According to r2SCAN meta-GGA, a neutral vacancy (VSi) (site 2 of 3) in Si [C2/m] (54-atom host supercell) (remark: doubtful: the moment doesn't fit the electron count, so bands are partly filled on this k-mesh) has a net spin magnetisation per cell of 1 μB and a largest single-site spin moment (m_max) of 0.272 μB. According to r2SCAN+D3(BJ), TiCu2Al [Fm-3m] has a formation energy per atom of -0.35 eV atom⁻¹. According to PET-OMat-S (machine-learned potential), a neutral nickel vacancy (VNi) (site 2 of 4) in La2Ni9Si (lanthanum nickel silicide) [Cmmm] (supercell size: 36 atoms, reference: pure elements) has a formation enthalpy of 1.55 eV. At the PET-OMAD-S (machine-learned potential) level, Y2IrSi2 (yttrium iridium silicide) [C2/m] shows an incompressibility of 108 GPa. At the OFR2 level, platinum replacing chromium (PtCr) in K2LiCrF6 (potassium lithium chromium fluoride) [Fm-3m] (1 in every 4 substituted) shows a net spin magnetisation per cell of 10 μB and a largest single-site spin moment (m_max) of 2.795 μB. At the HSE06 hybrid DFT level, the (11-20) surface of Pb3Sn2Se2Te3 [R3m] (film thickness 4.4 Å) shows a surface energy per unit area of 0.16 J m⁻². According to DFT (PBEsol), the (110) surface of Y5SbBi4 [I4/m] (film thickness 13.9 Å) has a N(E) within ~0.2 eV of E_F of 0.152 states/eV per atom. According to HSE06 hybrid DFT, gallium replacing aluminum (GaAl) in intermetallic ZrCuAl2 [P4/mmm] (1 in every 16 substituted) has a N(E) within ~0.4 eV of E_F of 0.300 states/eV per atom. According to HSE06 hybrid DFT, arsenic replacing oxygen (AsO) (next to 4 Sc) in ScO2 (scandium oxide) [C2/m] (1 in every 16 substituted) has a ΔE_sub of 5.67 eV. According to r2SCAN+D3(BJ)-ATM, Zr2TiMo3N6 (zirconium titanium molybdenum nitride) [P312] (remark: doubtful: the cell's symmetry or starting geometry may have kept it from a lower structure) has a N(E) within ~0.4 eV of E_F of 0.335 states/eV per atom. At the r2SCAN meta-GGA level, intermetallic Ag2AuIn [Imm2] shows a cell volume per atom of 18.4 Å^3/atom. At the HSE06+D3(BJ) level, selenium replacing tellurium (SeTe) in PtTe (platinum telluride) [R-3m] (1 in every 26 substituted) shows a N(E) within ~0.4 eV of E_F of 0.365 states/eV per atom. At the r2SCAN+D3(BJ) level, a neutral silicon vacancy (VSi) in MgZnSiO4 [Pmc21] (supercell size: 28 atoms, reference: pure elements) shows a formation enthalpy of 14.00 eV. At the HSE06 hybrid DFT level, the (100) surface of La3Pd2Si2N3 [I4/mmm] (7.7 Å film) shows a N(E) within ~0.2 eV of E_F of 0.389 states/eV per atom. According to rVV10, a two-dimensional (2D) nanosheet of MgCd2Cl6 (magnesium cadmium chloride) [C2/m] (3L) has an electron affinity of 4.46 eV. According to DFT (PBEsol), a neutral cadmium vacancy (VCd) in CdIn2Se4 (cadmium indium selenide) [I-42m] (supercell size: 28 atoms, reference: pure elements) (remark: doubtful: the cell, or its vacuum, may be too small for this result) has a formation enthalpy of 2.61 eV. At the r2SCAN meta-GGA level, bismuth replacing antimony (BiSb) (site 2 of 2) in CsNaMg2Sb2 (cesium sodium magnesium antimonide) [P4mm] (1 in every 8 substituted) shows a lattice parameter a of 4.756 angstrom, a c-axis length of 9.254 angstrom, an average distance from the dopant site to its 4 nearest neighbors of 2.926 angstrom and a volume change per atom of 0.540 %. According to r2SCAN meta-GGA, silicon replacing phosphorus (SiP) (next to 1 Nb and 5 Ta) in TaNbP2 (tantalum niobium phosphide) [Pc] (1 in every 16 substituted) has a lattice parameter a of 4.725 angstrom, a unit cell dimension b of 9.448 angstrom, a c-axis length of 6.173 angstrom, an average distance from the dopant site to its 6 nearest neighbors of 2.568 angstrom and a volume change per atom of 0.402 %. According to DFT (PBEsol), K4CuAgSbBi [Cm] has a formation energy per atom of -0.30 eV atom⁻¹. At the DFT (PBEsol) level, LiCuAl2Se4 (lithium copper aluminum selenide) [I-42m] shows a lattice parameter a of 5.499 angstrom, a c-axis length of 11.53 angstrom, a ρ of 4.196 g cm⁻³, an average nearest-neighbour interatomic distance of 2.408 angstrom and an Al–neighbour distance averaged over the 4 closest atoms of 2.413 angstrom. At the WC level, the (11-20) surface of CuTiGe (copper titanium germanide) [P63mc] (film thickness 4.1 Å) shows a N(E) within ~0.2 eV of E_F of 0.951 states/eV per atom. According to DFT (PBEsol), MgHg2S3 (magnesium mercury sulfide) [Cmc21] has a transverse elastic wave velocity in the polycrystal of 1.648 km/s and a Debye temperature from elastic constants of 191.0 K. According to r2SCAN-L, MgZnSi2O6 [C2/c] has a CBM effective mass of 0.49 m_0. According to DFT (PBEsol), the (101) surface of intermetallic Co2Cu5 [I4/mmm] (film thickness 10.0 Å) has a total magnetic moment per atom of 0.46 μB per atom.